ferroelectric orthorhombic hafnium(IV) oxide, silicon-titanium pair (Si_Hf–Ti_Hf), most stable configuration of each charge state by r2SCAN (remark: the spin is unsure; not checked against measurements) → ΔV_rel (q = -2, EF = EV) 3.5 Å3, relaxation volume (charge state -2, electron reservoir at the CBM) 0.0 Å3, dE_f/dε_∥ ((001) biaxial strain, tension positive, charge state -2, EF = E_VBM) -71 meV/%, ∂E_form/∂ε for [100] uniaxial loading with free lateral relaxation, tensile strain positive, charge -2, Fermi energy at the VBM 20 meV/%
*CHOH → *HCO + *H on the Si/Ti-terminated Ti5Si3(0001) facet by optB88-vdW//rev-vdW-DF2 (remark: the same calculation in rev-vdW-DF2 missed its lab check; the program warned about an electronic state) → activation barrier relative to the adsorbed reactant 0.63 eV
ZrN (zirconium(III) nitride) (Fm-3m), osmium interstitial (Os_i) by r2SCAN (remark: not checked against measurements; it pushes an atom of N off its site) → heat of solution of Os from bulk osmium 9.84 eV
vitreous GeS2, reaction Ge-S + H2S → Ge-SH + H-S of one molecule with one Ge-S bond, scission of a representative 2.22 Å bond, with 4 S around the attacked germanium and 2 Ge subtending 106° at the leaving sulfur by transition-state theory on r²SCAN+rVV10 (remark: not checked against measurements; a learned potential made the glass; no tunnelling or back reaction) → log10 of the attempt frequency in s⁻¹ at 900 °C, including the zero-point energy factor 12.7
monoclinic (P21/c) ZrO2 with La on 3.12% of the cation sites and H on 1.56% of the anion sites, stress-free, one quasi-random Zr31LaO63H cell by HSE06 → average clamped static dielectric constant 19.6, lowest principal static dielectric constant at constant strain 16.5, intermediate principal value of the clamped static dielectric tensor 20.4, greatest principal value of the static relative permittivity tensor at zero strain change 21.9
single Bi adatom at a close-packed step of Cu(100) by transition-state theory on RPBE with r²SCAN+rVV10's prefactor (remark: the same calculation in r2SCAN+rVV10 missed its lab check on barriers) → rate constant k(25 °C) per path for descent of the step by hopping 0.00031 s⁻¹, rate constant k(100 °C) per path for descent of the step by hopping 0.45 s⁻¹, rate constant k(250 °C) per path for descent of the step by hopping 1800 s⁻¹, rate constant k(400 °C) per path for descent of the step by hopping 180000 s⁻¹
a-In–Ga–Zn–O with cation ratio In:Ga:Zn = 3:2:1, O atom (bonded to 2 In and 2 Ga; 3.22 Å from the defect) at an O vacancy holding two H (charge 0; as two H on metals; the missing O was bonded to 1 In and 2 Ga; nearest metals Ga at 2.1 Å, In at 2.1 Å, Ga at 2.4 Å, Ga at 3.2 Å and In at 3.7 Å) by r2SCAN (remark: such values missed their lab check; a learned potential made the glass) → C_Q(¹⁷O) 3.52 MHz, asymmetry parameter η of the electric field gradient tensor 0.66
Si(100)-(2×1):Cl with one Cl per dimer atom, etch step (*O)2(*SiCl)SiCl + Cl2(g) → (*O)2SiCl2 + *SiCl2 (Cl2 breaking the Si-Si dimer bond; O inserted in two of its back bonds), 1.18 nm² slab model by r²SCAN+rVV10 → vibrational zero-point correction to ΔE‡ with respect to the pre-reaction adsorption complex 0.00 eV, transition-state ZPVE relative to that of the separated reactants 0.00 eV, ZPE correction to the reactant adsorption energy 0.01 eV, ZPE correction to the reaction energy (separated reactants → product) 0.06 eV
Ni(CH2CHCH2)(ads) → Ni(ads) + CH2CHCH2(ads) on NiSi2(111), Si termination, Si precoverage 7.8 nm⁻², lateral cell area: 1.15 nm² by harmonic transition-state theory on r²SCAN+rVV10//rev-vdW-DF2 (remark: the same calculation in rev-vdW-DF2 missed its lab check on clean surfaces' barriers; the surface itself rearranges; the saddle has no imaginary mode on a rigid slab; DFT didn't follow the whole path) → log10 k_fwd (s⁻¹) at 200 °C -0.3, log10 k_fwd (s⁻¹) at 300 °C 2.2, log10 k_fwd (s⁻¹) at 400 °C 4.0, log10 of the reverse rate coefficient in s⁻¹ per surface site at 300 °C, for unit coverages of the reacting species -2.4
rutile SnO2 (P42/mnm), Os on Sn's site, charge +1, spin 3/2, about D2h symmetry, nucleus: O with 3 Sn at 2.05 to 2.08 Å, 3.79 Å from the atom with the most spin, mean of 4 alike by PBEsol on HSE06 geometries → ¹⁷O isotropic hyperfine coupling constant -4.41 MHz, axial component of the ¹⁷O hyperfine tensor, (A∥ − A_iso)/2 -0.69 MHz, ¹⁷O quadrupolar coupling constant CQ 6.64 MHz, ∫(ρ↑ − ρ↓) dV over the atom's Voronoi cell 0.019 electrons
Ir(111), with a quarter layer of O in fcc hollows (2×2), Cl atom (bonded to Ta; Cl-Ta 2.34 Å) of intact adsorbed TaCl5, coverage 0.98 per nm² by PBEsol ΔSCF on r²SCAN+rVV10 geometries (remark: not checked against measurements; at best metastable, as a reacted form is lower; a bond of the surface opens) → ΔEB(Cl 2p3/2) + Φ(adsorbate-free surface), relative to the average over 5 Cl bonded to Ta in gaseous TaCl5 -2.64 eV
GaSb (F-43m), Mg on Ga's site at the Sb core of the 90° Shockley partial, Burgers vector 1/6⟨112⟩, line along ⟨110⟩, glide plane (111), core structure: glide set, with the double-period reconstruction, one defect per 17.3 Å of line by r2SCAN → shortest interatomic distance to Mg at the core in charge state -1 2.77 Å, Löwdin atomic charge of Mg at the dislocation core (defect charge state -1) 1.33 e, distance of the lowest-energy site from the dislocation core centre, charge state -1 4.5 Å, ΔV/V (Voronoi) of its most favorable site in the clean core (q = -1) 6.3 %
tetragonal (P42/nmc) HfO2 with La on 3.12% of the cation sites and V on 3.12% of the cation sites, stress-free, one quasi-random Hf30LaVO64 cell by r²SCAN+rVV10 (remark: not checked against measurements; the tetragonal cell is distorted, and is tetragonal only on average) → Hill bulk modulus, BH 201 GPa, modulus of rigidity (Hill average) 43 GPa
GaN(0001) with 75% of a monolayer of F, counted per top Ga atom, recoil ejection of F from the surface, 1.05 nm² slab at 0 K, outermost F launched along the outward normal, 1 bond to substrate Ga by RPBE on r²SCAN geometries (remark: not checked against measurements) → energy required to fully detach neutral F without re-optimisation of any atomic positions 5.25 eV
an isolated pair of neutral La and Pb atoms, lowest electronic state found, spin-unrestricted by scalar-relativistic r²SCAN → net number of unpaired electrons at 1.8 Å 1, net number of unpaired electrons at 2 Å 1, net number of unpaired electrons at 2.2 Å 1, net number of unpaired electrons at 2.4 Å 1, net number of unpaired electrons at 2.6 Å 1
the reaction Ti(N(CH3)2)3(Cp)* + H* → Ti(N(CH3)2)3* + CpH* on Si/Ti-terminated C54-TiSi2(131) (axes a < b < c) by harmonic transition-state theory on optB88-vdW//rev-vdW-DF2 (remark: the same calculation in rev-vdW-DF2 missed its lab check on barriers; an adsorbate's ring lies on the surface, and has nearly left its metal; only an estimate, as no saddle converged) → log10 of the site-normalized forward rate constant in s⁻¹ at unit coverages, 200 °C 8.3, log10 of the site-normalized forward rate constant in s⁻¹ at unit coverages, 300 °C 9.0, log10 of the site-normalized forward rate constant in s⁻¹ at unit coverages, 400 °C 9.5
H-covered InN(000-1), reaction In(CH3)3(g) + H* → In(CH3)2* + CH4(g) (exchange with a surface group; the molecule's C atom bonds to the surface group's H atom, and the rest of the molecule stays on the surface) at a surface N atom, H on three top atoms in four, 1.30 nm² cell by transition-state theory on RPBE//r²SCAN+rVV10 (remark: not checked against measurements) → base-10 logarithm of the per-site rate (s⁻¹, per free site) of barrier crossing from the gas at 1 Torr and 400 °C -5.2, base-10 logarithm of the per-site rate (s⁻¹, per free site) of barrier crossing from the gas at 1 Torr and 550 °C -4.1, base-10 logarithm of the per-site rate (s⁻¹, per free site) of barrier crossing from the gas at 1 Torr and 700 °C -3.3, log10[k(400 °C)/s⁻¹], starting from the adsorbed state 5.2, log10[k(550 °C)/s⁻¹], starting from the adsorbed state 6.8, log10[k(700 °C)/s⁻¹], starting from the adsorbed state 7.9
erbium-doped HfO2 in the polar Pca2_1 phase, Er on 6.25% of cation sites with compensating V_O on 1.56% of O sites, in-plane lattice fixed to the polar phase's (001) plane at +2% biaxial strain, most stable orientation of this phase, one Hf30Er2O63 special quasirandom structure by HSE06 on r²SCAN+rVV10 geometries (remark: not checked against measurements; 4f levels left out) → ΔE_HOMO relative to the polar Pca2_1 film, aligned at the anions -0.02 eV, conduction band minimum relative to that of the polar Pca21 film (aligned at the anions) 0.04 eV
sapphire (aluminum(III) oxide), lithium replacing aluminum (Li_Al), total magnetic moment 1 μB for q = -1 and 0 μB for q = -2 by HISS (remark: this method missed its lab check) → (-/2-) defect level above the top of the valence band 1.98 eV, (-/2-) defect level below the bottom of the conduction band 7.46 eV
cubic diamond (carbon), aluminum-beryllium pair (Al_C–Be_C), charge state 0, total spin 1/2, point group approx. Cs by DD-PBE0 on HSE06 geometries → total spin population on the Al atoms 0.05 electrons, total spin population on the Be atoms 0.01 electrons, total spin population on the C atoms 0.94 electrons
ordered Hf0.5Zr0.5O2 (Pc), cobalt replacing hafnium (Co_Hf), polar orthorhombic phase, Hf and Zr in alternate (001) planes, charge -3, spin 1, about C1 symmetry, nucleus: Zr with 7 O at 1.97 to 2.29 Å, 3.15 Å from the atom with the most spin by HSE06 (remark: hardly checked against measurements for such a metal; the isotropic part is numerically unsure by about 3 MHz; the isotropic part lacks core polarization) → a_iso(⁹¹Zr) -1.91 MHz
tetragonal (P42/nmc) HfO2 with Mg on 6.25% of the cation sites and compensating vacancies on 3.12% of the O sites, clamped to the polar phase's (111) plane at -2% biaxial strain, in its own lowest orientation, one quasi-random Hf30Mg2O62 cell by PBEsol (remark: not checked against measurements; the tetragonal cell is distorted, and is tetragonal only on average) → smallest of the three pseudocubic lattice parameters 5.069 Å, intermediate pseudocubic lattice parameter 5.084 Å, longest cell edge in the pseudocubic setting 5.231 Å
amorphous In-Ga-Zn oxide (In:Ga:Zn = 1:3:6), O atom (bonded to 2 Ga and 1 Zn; 3.29 Å from the defect) at an O vacancy holding one H (charge +1; as H on metal; the missing O was bonded to 2 Ga and 2 Zn; nearest metals Zn at 1.8 Å, Ga at 1.9 Å, Ga at 2.4 Å, Zn at 2.4 Å and Ga at 3.5 Å) by r2SCAN (remark: not checked against measurements; a learned potential made the glass; without the cell's charged background, about 0.2 eV higher per unit of positive charge; with the core hole its sign may differ) → initial-state oxygen 1s core-electron binding energy minus its mean value in the film without defects 0.47 eV, initial-state chemical shift of the O 1s XPS binding energy from the same atom's defect-free value -0.12 eV
Sc/P co-doped tetragonal HfO2 (P42/nmc) with 3.12% Sc and 3.12% P on the cation sites, fully relaxed Hf30ScPO64 supercell, one special quasi-random structure by HSE06 on r²SCAN+rVV10 geometries (remark: not checked against measurements) → calculated electronic band gap (counting any defect levels) 6.3 eV